First-principles data

Within r2SCAN meta-GGA, oxygen vacancy in amorphous In–Ga–Zn–O (In:Ga:Zn = 2:1:3) (sample-averaged) (remark: a learned potential made the glass; not checked against measurements; the RPA puts such levels lower in energy; some of its traps are shallow in r2SCAN, and may ionise in a larger cell) is found to have a transition level below conduction band (+2/0, between each charge's most stable site) of -0.61 eV. Within ωB97M-V/SMD//B3LYP-D4, CH$_{3}$C(O)OOH + GeH$_{2}$(OH)(GeH$_{3}$) → CH$_{3}$COOH + GeH(OH)$_{2}$(GeH$_{3}$) (in water) (1 mol dm⁻³ in pure water, undissociated forms, no explicit solvent) (remark: checked against only a few measurements) is found to have a Gibbs energy of reaction at 25 °C of -381.7 kJ/mol and an electronic energy of reaction of -390.1 kJ/mol. Within ωB97M-V//ωB97X-D3(BJ), gaseous ZrI3 (name: zirconium triiodide) (remark: not checked against measurements; a ground state's spin is unsure; probably a little low, as the bonds to iodine come out too short) is found to have an anion vertical detachment energy of 2.00 eV. Intact adsorbed BuNH2 on Mo(110), with half a layer of O in threefold hollows (2×1) (coverage 0.89 per nm²) was studied in r2SCAN on r2SCAN+rVV10 geometries, where its work function with the adsorbate equals 4.06 eV.